At the DFT (r2SCAN) level, YbBe₂As₂ (P-3m1, #164) shows a bulk modulus K of 79 GPa.

At the DFT (PBE) level, Ta₅B₄C (Pmmn, #59) shows a volumetric mass density of 14.00 g/cm3, an E_hull (compound itself excluded from the hull) of 18 meV atom⁻¹, an atomization energy per atom of 8.11 eV/atom and a D(EF) of 0.30 per eV per atom.